DFT results

r2SCAN+rVV10 run on Fe₂CoGaC [P2/m], S dopant on a C site (S_C), substitution level 1/6 (remark: doubtful: it includes the strain energy of another functional's geometry) finished: substitution energy = 0.35 eV
BEEF-vdW run on MnAu4Ag [P4/mmm], (101) surface, 9.4 Å film (remark: not the ground state) finished: net magnetic moment = 0.71 μB per atom